Calculated properties

formula; case; theory; remark; result
TiN(100) (clean surface); "C atom (bonded to 3 H and Si; one of 2 alike) of intact adsorbed SiMe2Cl2, adsorbed at a surface density of 0.86 × 10¹⁴ per cm²"; RPBE ΔSCF on r2SCAN+rVV10 geometries; "its lab check passed, but had no case like this; partly dissociated, with a bond stretched by over 18%; at best metastable, as a reacted form is lower"; C 1s core-level binding energy relative to E_F (calibrated against one experimental peak) 285.01 eV
amorphous SiO₂ with a surface OH density of 4.1 nm⁻²; "C atom (in C6H16N2Zr; bonded to 3 H and C; one of 2 alike) of the adsorbed product of the step O-H* + O-Zr(NEtMe)3* → (O)2Zr(NEtMe)2* + HNEtMe (earlier: Zr(NEtMe)4 binds at O-H and loses NEtMe as HNEtMe), adsorbed at a surface density of 0.69 × 10¹⁴ per cm²"; PBEsol ΔSCF on r2SCAN+rVV10 geometries; "its lab check passed, but had no case like this; one small patch, and a learned potential made the glass; the surface is metastable, as it has a lower form; the product may have lower forms"; C 1s BE (vs. E_vac of the adsorbate-free surface, one-point calibration to experiment) 290.04 eV
pristine anatase TiO₂(101); C atom (bonded to 2 O and C) of intact adsorbed CF3COOH, adsorbed at a surface density of 0.86 × 10¹⁴ per cm²; PBEsol ΔSCF on r2SCAN+rVV10 geometries; "its lab check passed, but had no case like this; less sure, as electrons probably drifted into a level that the hole pulls down"; C 1s BE (vs. E_vac of the adsorbate-free surface, one-point calibration to experiment) 294.82 eV
bare Si0.5Ge0.5(100), with buckled dimers (p(2×2)); "C atom (in C8H13Pt; bonded to H and 2 C; C-C 1.37 to 1.42 Å) of reacted Pt(MeCp)Me3 (split into C8H13Pt (on Ge and Si) and CH3 (on Si)), coverage 0.82 per nm²"; HSE06 ΔSCF on r2SCAN+rVV10 geometries; "its lab check passed, but had no case like this; one random arrangement of the alloy; other products may be lower; less sure, as electrons probably drifted into a level that the hole pulls down"; C 1s BE (vs. E_vac of the adsorbate-free surface, one-point calibration to experiment) 289.43 eV
hydroxylated monoclinic ZrO₂(-111) surface (4.5 bridging OH/nm²); "C atom (in C7H10NZr; bonded to H, 2 C and Zr; one of 5 alike) of the adsorbed product of the step O-Zr(C5H5)(NMe2)2* → O-Zr(C5H5)(NMeCH2)* + HNMe2 (earlier: ZrCp(NMe2)3 binds at O-H and loses NMe2 as HNMe2), adsorbed at a surface density of 0.75 × 10¹⁴ per cm²"; r2SCAN ΔSCF on r2SCAN+rVV10 geometries; "its lab check passed, but had no case like this; the product may have lower forms"; C 1s BE (vs. E_vac of the adsorbate-free surface, one-point calibration to experiment) 289.27 eV
bare Pnma-NiSi(010) (shortest cell edge along b); "C atom (bonded to H and 2 C; one of 2 alike) of intact adsorbed CoCp2, adsorbed at a surface density of 0.89 × 10¹⁴ per cm²"; PBEsol ΔSCF on r2SCAN+rVV10 geometries; "its lab check passed, but had no case like this; the thin slab distorts; the surface is metastable, as it has a lower form; partly dissociated, with a bond stretched by over 18%; a bond of the surface opens"; C 1s core-level binding energy relative to E_F (calibrated against one experimental peak) 284.20 eV
pristine (001) facet of C54-type TiSi₂; C atom (bonded to H, 2 C and Ru, and to Ti of the surface) of intact adsorbed RuCp2, adsorbed at a surface density of 0.64 × 10¹⁴ per cm²; r2SCAN ΔSCF on r2SCAN+rVV10 geometries; "its lab check passed, but had no case like this; the thin slab distorts; the surface is metastable, as it has a lower form; partly dissociated, with a bond stretched by over 18%; a bond of the surface opens"; C 1s core-level binding energy relative to E_F (calibrated against one experimental peak) 284.40 eV
amorphous Al₂O₃ with a surface OH density of 7.2 nm⁻²; "C atom (in a molecule with no bond to the surface; bonded to 3 H and Pt; one of 3 alike) of intact adsorbed Pt(MeCp)Me3, adsorbed at a surface density of 0.90 × 10¹⁴ per cm²"; PBEsol ΔSCF on r2SCAN+rVV10 geometries; "its lab check passed, but had no case like this; one small patch, and a learned potential made the glass; the surface is metastable, as it has a lower form"; C 1s BE (vs. E_vac of the adsorbate-free surface, one-point calibration to experiment) 288.77 eV
bare Ge(100) slab with p(2×2) dimer buckling; "C atom (in CH3; bonded to 3 H, and to Ge of the surface) of the adsorbed product of the step AlMe3 → AlMe2* + Me*, adsorbed at a surface density of 0.78 × 10¹⁴ per cm²"; r2SCAN ΔSCF on r2SCAN+rVV10 geometries; "its lab check passed, but had no case like this; the product may have lower forms"; C 1s BE (vs. E_vac of the adsorbate-free surface, one-point calibration to experiment) 288.58 eV
β-Si₃N₄(0001) (6.0 NH₂/nm², 6.0 NH/nm²); "C atom (in a molecule with no bond to the surface; bonded to O and Co; one of 6 alike) of intact adsorbed dicobalt hexacarbonyl tert-butylacetylene, adsorbed at a surface density of 0.67 × 10¹⁴ per cm²"; r2SCAN ΔSCF on r2SCAN+rVV10 geometries; "its lab check passed, but had no case like this; less sure, as electrons probably drifted into a level that the hole pulls down"; C 1s BE (vs. E_vac of the adsorbate-free surface, one-point calibration to experiment) 292.25 eV
bare rutile-phase SnO₂ (110) substrate; "C atom (in C2H3O2; bonded to 3 H and C) of reacted acetic acid (split into C2H3O2 (on Sn) and H (on O)), adsorbed at a surface density of 0.78 × 10¹⁴ per cm²"; r2SCAN ΔSCF on r2SCAN+rVV10 geometries; "its lab check passed, but had no case like this; other products may be lower"; C 1s BE (vs. E_vac of the adsorbate-free surface, one-point calibration to experiment) 291.47 eV
pristine aluminum (111) substrate; "C atom (in CH3Al; bonded to 3 H and Al) of the adsorbed product of the step AlMe2* → AlMe* + Me* (earlier: AlMe3 monomer dissociates at its bond to Me), adsorbed at a surface density of 0.91 × 10¹⁴ per cm²"; r2SCAN ΔSCF on r2SCAN+rVV10 geometries; "its lab check passed, but had no case like this; the product may have lower forms"; C 1s core-level binding energy relative to E_F (calibrated against one experimental peak) 283.69 eV
(0001) face of ruthenium with 25% of its hcp hollows filled by oxygen in a 2×2 superstructure; C atom (bonded to 2 H, N and C) of intact adsorbed (3-aminopropyl)triethoxysilane, adsorbed at a surface density of 0.57 × 10¹⁴ per cm²; PBEsol ΔSCF on r2SCAN+rVV10 geometries; its lab check passed, but had no case like this; C 1s core-level binding energy relative to E_F (calibrated against one experimental peak) 285.86 eV
NH₂/H-terminated GaN(10-10) (one NH₂ on each top-layer Ga, one H on each top-layer N); "C atom (in C2H3O2, which has no bond to the surface; bonded to 3 H and C) of reacted acetic acid (split into C2H3O2 (with no bond to the surface) and H (on N)), adsorbed at a surface density of 1.01 × 10¹⁴ per cm²"; PBEsol ΔSCF on r2SCAN+rVV10 geometries; "its lab check passed, but had no case like this; other products may be lower"; C 1s BE (vs. E_vac of the adsorbate-free surface, one-point calibration to experiment) 289.14 eV
Cu₂O(111) (clean surface); "C atom (bonded to 3 H and Si; one of 3 alike) of intact adsorbed SiMe3Cl, adsorbed at a surface density of 0.81 × 10¹⁴ per cm²"; HSE06 ΔSCF on r2SCAN+rVV10 geometries; "its lab check passed, but had no case like this; another termination may be more stable; the surface is metastable, as it has a lower form; includes a rearrangement of the slab; at best metastable, as a reacted form is lower"; C 1s BE (vs. E_vac of the adsorbate-free surface, one-point calibration to experiment) 289.88 eV
hydroxylated bixbyite In₂O₃(111) surface with 3.4 bridging OH groups per nm²; "C atom (in C5H7O2; bonded to H and 2 C) of reacted acetylacetone (enol) (split into C5H7O2 (on In) and H (on O)), adsorbed at a surface density of 0.56 × 10¹⁴ per cm²"; HSE06 ΔSCF on r2SCAN+rVV10 geometries; other products may be lower; C 1s BE (vs. E_vac of the adsorbate-free surface, one-point calibration to experiment) 288.68 eV
InAs(110) (clean surface); "C atom (in C2H5Zn; bonded to 2 H, C and Zn) of the adsorbed product of the step ZnEt2 → ZnEt* + Et*, adsorbed at a surface density of 0.64 × 10¹⁴ per cm²"; r2SCAN ΔSCF on r2SCAN+rVV10 geometries; "its lab check passed, but had no case like this; the product may have lower forms"; C 1s BE (vs. E_vac of the adsorbate-free surface, one-point calibration to experiment) 288.59 eV
OH-covered β-Ga₂O₃(010) (terminal hydroxyl density 5.8 nm⁻², bridging hydroxyl density 5.8 nm⁻²); "C atom (in CH3O; bonded to 3 H and O) of the adsorbed product of the step OH* + MeOH → OMe* + H2O, adsorbed at a surface density of 0.73 × 10¹⁴ per cm²"; HSE06 ΔSCF on r2SCAN+rVV10 geometries; "its lab check passed, but had no case like this; the product may have lower forms"; C 1s BE (vs. E_vac of the adsorbate-free surface, one-point calibration to experiment) 290.97 eV
bare diamond(100), with symmetric dimers (2×1); "C atom (in C5H7O2; bonded to 3 H and C; one of 2 alike) of reacted acetylacetone (enol) (split into C5H7O2 (on C) and H (on C)), coverage 0.99 per nm²"; HSE06 ΔSCF on r2SCAN+rVV10 geometries; other products may be lower; "C 1s BE (vs. E_vac of the adsorbate-free surface, one-point calibration to experiment) 290.11 eV; C 1s core-level shift with respect to the substrate line -0.89 eV"
bare Ta(110); C atom (bonded to 2 H, O and C) of intact adsorbed EtOH, coverage 0.81 per nm²; RPBE ΔSCF on r2SCAN+rVV10 geometries; at best metastable, as a reacted form is lower; C 1s core-level binding energy relative to E_F (calibrated against one experimental peak) 286.50 eV
Ir(111)-(2×2) with 0.25 ML of O in fcc sites; C atom (bonded to 2 O and C) of intact adsorbed EtCOOH, adsorbed at a surface density of 0.98 × 10¹⁴ per cm²; PBEsol ΔSCF on r2SCAN+rVV10 geometries; "its lab check passed, but had no case like this; at best metastable, as a reacted form is lower"; C 1s core-level binding energy relative to E_F (calibrated against one experimental peak) 287.54 eV
bare Ti(0001); "C atom (in C2H3O; bonded to O and C, and to 3 Ti of the surface) of reacted acetic acid (split into C2H3O (on Ti) and OH (on Ti)), coverage 0.84 per nm²"; r2SCAN ΔSCF on r2SCAN+rVV10 geometries; "its lab check passed, but had no case like this; other products may be lower"; C 1s core-level binding energy relative to E_F (calibrated against one experimental peak) 284.36 eV
bare RuAl(110); C atom (bonded to H, 2 C and Co, and to Ru of the surface) of intact adsorbed CoCp2, coverage 1.00 per nm²; PBEsol ΔSCF on r2SCAN+rVV10 geometries; "its lab check passed, but had no case like this; partly dissociated, with a bond stretched by over 18%; may be in another magnetic state; at best metastable, as a reacted form is lower"; C 1s core-level binding energy relative to E_F (calibrated against one experimental peak) 284.32 eV
InP(110) (clean surface); "C atom (in CH3; bonded to 3 H, and to In of the surface) of the adsorbed product of the step AlMe3 → AlMe2* + Me*, adsorbed at a surface density of 0.68 × 10¹⁴ per cm²"; HSE06 ΔSCF on r2SCAN+rVV10 geometries; "its lab check passed, but had no case like this; the product may have lower forms"; C 1s BE (vs. E_vac of the adsorbate-free surface, one-point calibration to experiment) 287.83 eV